Computed values

Q: What does PET-OMat-S+D3(BJ) (machine-learned potential) give for rhombohedral ordered Cd₀.₅Zn₀.₅S₀.₅Se₀.₅ [R3m]?
A: The ΔH_f is -0.7 eV/atom.

Q: What does DFT (PBEsol) give for monoclinic GeSi₅C₅Sn [Cm]?
A: The ΔH_f is 0.2 eV/atom.